DFT results

According to r2SCAN on a learned potential's paths, magnesium interstitial migration in Mg6PdO8 (Fm-3m) (ion charge: 2, path: the easiest) has a migration barrier of 2.39 eV.